Simulation summary

Bi2O2S (space group Pnnm) by r2SCAN → D_calc 8.85 g/cm3, decomposition energy (negative if stable) -29 meV per atom, cohesive energy (E_coh) 3.66 eV per atom
ruarsite (RuAsS), neutral As vacancy defect by r2SCAN+rVV10 → ΔM_tot per vacancy 0.93 μB
SrLa₄Si₃O₁₃ (space group P3̄) by r2SCAN → D_calc 5.25 g/cm3, decomposition energy (negative if stable) -41 meV per atom, cohesive energy (E_coh) 6.83 eV per atom
KSr₂Si₃O₈(OH) (space group P1̄) by r2SCAN → ΔHf -2.89 eV per atom
Be2Ge2As3P (space group C2) by an optimally tuned hybrid (PBE-based, with a spin-orbit correction) → calculated optimally tuned hybrid-functional separation between the lowest direct gap and the fundamental gap 0.39 eV
Ga36AsN35 (space group P3m1) by r2SCANh → calculated energy gap including spin-orbit interaction 2.42 eV, D_calc 6.15 g/cm3, decomposition energy (negative if stable) 43 meV per atom
V2Mo (space group Fmmm) by r2SCAN → ΔHf -0.07 eV per atom
CaScBi (space group I4/mmm) by PBEsol → largest site-resolved magnetic moment 0.42 μB, net magnetization 0.09 T, Fermi-level spin polarization magnitude 46 %, ferromagnetic stabilization energy relative to the lowest competing magnetic order 4 meV per magnetic atom
Rb₂TeCl₄ (space group P4/mmm) by HSE06 → calculated min. direct gap 2.34 eV
ZnBe₃Te₄ (space group P4̄3m) by r2SCAN+rVV10 → ΔHf -0.46 eV per atom
Y₈ZrV₇O₃₂ (space group I4̄) by B3LYP (remark: the magnetic order is undecided) → magnetization M 0.02 μ_B/atom
Ba₂ZnMoO₆ (space group Fm3̄m), (111) face by r2SCAN → surface energy per unit area 0.94 J/m^2